{"formula": "tetragonal ditantalum silicide (Ta2Si)", "sg": "#140", "case": "Lu_Ta defect, substituted fraction x = 1/16", "xc": "AM05", "DOS within ~0.4 eV of E_F [states/eV per atom]": 0.587}
{"formula": "CoPt2Ni2", "sg": "I4mm", "case": "neutral Pt-on-Co antisite, 25-atom cell", "xc": "r2SCAN meta-GGA", "DOS within ~0.4 eV of E_F [states/eV per atom]": 0.971, "spin polarisation near the Fermi level [%]": -62.00, "cell spin magnetic moment [μ_B]": 20.1, "maximum atom-resolved spin moment [μ_B]": 2.103}
{"formula": "VCr2AlB4", "sg": "Pmmm", "case": "W substituting for Cr, 1 in 8", "xc": "MS-B86bl", "DOS within ~0.4 eV of E_F [states/eV per atom]": 0.374}
{"formula": "Nb3Ru7Ir2", "sg": "P-4m2", "xc": "MGGAC", "DOS within ~0.4 eV of E_F [states/eV per atom]": 0.940}
{"formula": "monoclinic La2CuSi2", "sg": "#12", "case": "Sb_Si defect (3-fold site), substituted fraction x = 1/12", "xc": "r2SCAN+SOC", "DOS within ~0.4 eV of E_F [states/eV per atom]": 0.575}
{"formula": "La2Rh3Au", "sg": "R-3m", "case": "Cu substituting for Rh, 1 in 12", "xc": "DFT (PBEsol)", "DOS within ~0.4 eV of E_F [states/eV per atom]": 0.647}
{"formula": "SrPdSb", "sg": "P63/mmc", "case": "Pb substituting for Sb, 1 in 8", "xc": "r2SCAN+rVV10", "DOS within ~0.4 eV of E_F [states/eV per atom]": 0.635}
{"formula": "monoclinic Y4AlSe2", "sg": "#11", "xc": "HSE06 hybrid DFT", "DOS within ~0.4 eV of E_F [states/eV per atom]": 0.548}
{"formula": "tetragonal VCoPt14", "sg": "#123", "case": "neutral v_Pt defect (site 2 of 5), 32-site supercell", "xc": "DFT (PBEsol)", "DOS within ~0.4 eV of E_F [states/eV per atom]": 1.252, "spin polarisation near the Fermi level [%]": -4.91, "maximum atom-resolved spin moment [μ_B]": 2.041}
{"formula": "tetragonal Pt3Ni4Al7", "sg": "#123", "case": "Ga_Al defect (site 4 of 4), x_Ga = 14.3%", "xc": "AM05", "DOS within ~0.4 eV of E_F [states/eV per atom]": 0.418}
{"formula": "orthorhombic AuCu4", "sg": "#71", "case": "neutral V_Cu defect (next to 1 Au and 11 Cu), 35-site supercell", "xc": "optB88-vdW", "DOS within ~0.4 eV of E_F [states/eV per atom]": 0.296}
{"formula": "monoclinic Co6Pd2Ni", "sg": "#12", "xc": "DFT (PBEsol)", "DOS within ~0.4 eV of E_F [states/eV per atom]": 1.079, "spin polarisation near the Fermi level [%]": -64.93, "maximum atom-resolved spin moment [μ_B]": 1.733}